Computed values

diamond cubic Si (Fd-3m), interstitial H next to interstitial O, net spin 0 μB at charge +1 and 1 μB at charge 0 | HSE06 (remark: one charge is never the lowest (negative U); such energies were too low in their lab check) | Eem^vert (e⁻ capture, initial q = +1) 0.12 eV | vertical optical transition energy for electron ionization at q = 0 0.26 eV | vertical emission energy for recombination of a valence band hole with the defect in charge state 0 0.88 eV | vertical photoionization energy for hole emission from charge state +1 1.02 eV
diamond-cubic Ge (Fd3̄m), Pd_Ge | DD-RSH-CAM (remark: an unsure finite-size correction; this method missed its lab check on levels) | E_ZPL (hole capture, initial charge -1) 0.46 eV | lattice reorganization energy λ (h⁺ capture, initial q = -1) 0.17 eV | mean phonon energy Eph for capture of a hole by the -1 charge state 22 meV | S (Huang–Rhys, lower bound) for h⁺ capture at q = -1 7.5 | classical barrier ΔEb for non-radiative hole capture in the -1 charge state 0.13 eV | peak photon energy emitted if hole capture by the -1 charge state is radiative 0.29 eV
amorphous Si3N4, reaction Si-N + H2 → Si-H + H-N of one molecule with one Si-N bond, at one 1.79 Å bond picked for a low transition state, with the attacked Si bonded to 4 N, and the leaving N to 3 Si at angles of 108° and 123° to the bond | r2SCAN+rVV10 (remark: this method missed its lab check on reaction energies; a learned potential made the glass) | reaction energy relative to the gas-phase molecule and the pristine glass (negative = exothermic) -0.02 eV
CH3C(CH2)CH2 adsorbed on Al/Ir-terminated IrAl(110) | RPBE//rev-vdW-DF2 (remark: the same calculation in rev-vdW-DF2 missed its lab check) | E_form using CH₄ gas and H₂ gas as references 3.90 eV
initially bare wurtzite ZnO(101̄0) after replacing 1.5 O per nm² by 2 Br apiece, removal of one surface atom as ZnBr2(g), surface area of 1.34 nm² per cell | rev-vdW-DF2//r2SCAN+rVV10 (remark: not checked against measurements; an upper bound) | ΔE_removal at the most favorable site found, with any ligands drawn from the surface 3.14 eV
non-crystalline InGaZnO₄ formed by cooling at 270 kelvin per picosecond, O atom (bonded to 1 In, 1 Ga and 1 Zn at 1.79 to 2.06 Å), melt-quench model no. 8, without defects | HSE06 on r2SCAN geometries (remark: such values missed their lab check; a learned potential made the glass) | ¹⁷O quadrupolar coupling constant C_Q 5.80 MHz
gas-phase dissociative ionization e⁻ + AlMe3(PH3) → AlMe3⁺ + PH3 + 2 e⁻ | r2SCAN-D4//ωB97X-D3(BJ) (remark: not checked against measurements) | 0 K thermochemical limit for the reaction 9.11 eV
methylated a-SiO₂ slab modeling SiOCH, bearing 2.8 Si-CH₃ groups and 1.4 OH groups per nm², reaction O-H* + TiCl4 → O-TiCl3* + HCl, A = 1.45 nm² per cell | r2SCAN+rVV10 (remark: one patch of a glass that a learned potential made; the slab may have a lower form) | bond distance of the new Ti-O bond in the final state 1.76 Å
hexagonal BN, (Hᵢ–V_N) defect complex, at the measured lattice, charge +1, spin 1/2, about Cs symmetry, nucleus: B with 3 N at 1.44 to 1.49 Å, 2.43 Å from the atom with the most spin, mean of 2 alike | HSE06 (remark: this charge is never the stable one; in a test radical the isotropic part was over 25% off the all-electron value) | boron-11 hyperfine tensor eigenvalue closest to zero 5.55 MHz | middle ¹¹B hyperfine tensor eigenvalue (ordered by magnitude) 5.91 MHz | ¹¹B hyperfine tensor eigenvalue of largest magnitude 8.41 MHz | core contribution to A_iso(¹¹B) -0.62 MHz
pristine TiN(100), WF6 adsorbed on a full inhibitor layer of acetylacetone (enol) (bound by Hacac → C5H7O2* + ½ H2; 3.4 per nm²), less one molecule per cell,, A = 1.78 nm² per cell | r2SCAN+rVV10 (remark: it binds more strongly between the inhibitors; its electronic state is in doubt; the adsorbed precursor is ionized, so this holds only at about one per cell) | minimum interatomic distance between F of the adsorbed molecule and H of the inhibitor layer 2.17 Å | vertical position of the precursor's W atom relative to the topmost non-hydrogen atom of the unperturbed layer, positive above 2.4 Å | sum of the Bader net atomic charges over the adsorbed molecule -0.73 e
amorphous In-Ga-Zn-O (In:Ga:Zn = 3:1:2), O atom (bonded to 1 In and 2 Zn; 3.09 Å from the defect) at an O vacancy holding two H (charge +2; as one H on metal and a hydroxyl; the missing O was bonded to 2 In and 1 Ga; nearest metals In at 2.1 Å, In at 2.4 Å, Ga at 2.4 Å, Ga at 3.2 Å and Zn at 3.5 Å) | LAK on r2SCAN geometries (remark: such values missed their lab check; a learned potential made the glass) | ¹⁷O quadrupolar coupling constant C_Q 2.77 MHz
hexagonal GaN (P63mc) in which Mg substitutes for 2.08% of the Ga (dopant concentration 9.2×10²⁰ cm⁻³), non-SOC calculation, ordered array of neutral impurities, host at its undoped r2SCAN lattice constants | TASK on r2SCAN geometries (remark: not checked against measurements) | calculated energy gap of the pure host crystal 2.980 eV
Cl-terminated Si₀.₅Ge₀.₅(100)-(2×1) (one Cl per dimer atom), recoil ejection of SiCl from the surface, kick along the outward normal to the group SiCl as a whole, which has 1 Si-Si and 2 Si-Ge bonds to the surface and whose Si lies 2.05 Å below the highest atom, 1.22 nm² cell at 0 K | r2SCAN molecular dynamics (remark: not checked against measurements; the threshold for a recoil of one of its atoms alone could be quite different) | recoil energy threshold 7.75 eV | threshold recoil energy divided by the unrelaxed removal energy 1.34
4H-SiC, Cᵢ, net spin moment: 0 μB for charge +2, 1 μB for charge +1 | DD-r2SCAN (remark: such values missed their lab check) | E_rel (q = +2, from the q = +1 geometry) 0.54 eV | Huang–Rhys factor on the q = +2 potential energy surface, starting from the q = +1 structure 8.3 | 1D effective phonon energy ħΩ, charge +2, +2/+1 CCD 60 meV | E_rel (q = +1, from the q = +2 geometry) 0.52 eV | Huang–Rhys factor on the q = +1 potential energy surface, starting from the q = +2 structure 7.7 | 1D effective phonon energy ħΩ, charge +1, +2/+1 CCD 62 meV
[Si(C₂HO₄)(OH)₃(H₂O)]⁰(aq), trigonal bipyramidal, singlet, ligand bound by 1 carboxyl O, protonated at carboxyl O; ligand, in any protonation state: oxalate | ωB97M-V/SMD//B3LYP-D4 with no outer waters | Si–O(carboxy) WBI 0.48 | minimum silicon–hydroxide Wiberg bond index 0.73 | Si–OH Wiberg bond order (highest value) 0.75 | Si–OH2 Wiberg bond index 0.33
bare CoSi₂(111) slab whose topmost trilayer is Si–Co–Si, surface Co atom (bonded to 7 Si, and to 2 C of the adsorbate; 0.4 Å below the adsorbate-free surface's top heavy atom; one of 3 alike) beside intact adsorbed benzene, surface coverage 0.91 nm⁻² | PBEsol ΔSCF on r2SCAN+rVV10 geometries (remark: its lab check passed, but had no case like this; its calibration, in a metal, may not carry over) | Co 2p3/2 core-electron binding energy (CEBE) from EF on a scale anchored to one measured line 778.69 eV